According to TM, ScMnPt2 (space group I4/mmm) has a near-Fermi-level density of states (DOS, window half-width ≈ 0.2 eV) of 0.438 states/eV per atom, a mean carrier speed at the Fermi energy of 4.929 10⁵ m/s, an electron spin polarization in an energy window around EF of -37.12 % and a largest on-site spin moment of 3.900 μB.
At the DFT (r2SCAN) level, Co substituting for Zr in ZrTe5 (space group Cmcm) (1 in 6) (remark: doubtful: the moment doesn't fit the electron count, so bands are partly filled on this k-mesh) shows a total magnetization of the cell of 3.5 μB and a largest on-site spin moment of 2.232 μB.